Simulation summary

When carlinite (thallous sulfide) is calculated with r2SCAN+rVV10, the electron mass (in the ab plane) is 0.65 m_e and the electron mass (along c) is 0.59 m_e. We ran r2SCAN+rVV10 on CsSrZnCl5 (C2/c) and found that its electron mass (at 11° from the normal to the bc plane) is 0.45 m_e, its electron mass (along b) is 0.46 m_e and its electron mass (at 11° from c) is 0.55 m_e. We ran r2SCAN+rVV10 on BaSbTe2F (#129) and found that its electron mass (in the ab plane) is 0.094 m_e and its electron mass (along c) is 11 m_e. We ran r2SCAN+rVV10 on K2CeYSe4 (#10) and found that its electron mass (along b) is 1.9 m_e, its electron mass (at 7° from [101]) is 2.0 m_e and its electron mass (at 3° from [10−1]) is 2.4 m_e. We ran r2SCAN+rVV10 on Bi4(P2S6)3 (#14) and found that its electron mass (along b) is 0.47 m_e, its electron mass (at 4° from a) is 0.63 m_e and its electron mass (at 4° from the normal to the ab plane) is 5.6 m_e. We ran r2SCAN meta-GGA on RbBiOsO6 (#149) and found that its electron mass (in the ab plane) is 2.0 m_e and its electron mass (along c) is 24 m_e. We ran r2SCAN+rVV10 on Rb4AuBr3 (#65) and found that its electron mass (along c) is 0.42 m_e, its electron mass (along b) is 1.4 m_e and its electron mass (along a) is 2.5 m_e. When Cu6OF11 (#1) is calculated with r2SCAN meta-GGA, the electron mass (at 5° from a) is 1.3 m_e and the electron mass (at 5° from the normal to the ac plane) is 6.1 m_e. When C18H8O2S2 (#14) is calculated with r2SCAN+rVV10, the electron mass (at 21° from the normal to the bc plane) is 0.56 m_e, the electron mass (at 3° from [10−1]) is 2.1 m_e and the electron mass (along b) is 8.5 m_e. We ran r2SCAN+rVV10 on RbNbS3 (#36) and found that its electron mass (along a) is 0.66 m_e, its electron mass (along c) is 0.76 m_e and its electron mass (along b) is 4.1 m_e. We ran r2SCAN+U on La2ScVO6 (#14) and found that its electron mass (along b) is 1.2 m_e and its electron mass (along a) is 1.7 m_e. When Rb2K2IrO4 (C2/m) is calculated with r2SCAN meta-GGA, the electron mass (along b) is 7.0 m_e and the electron mass (at 22° from [101]) is 24 m_e.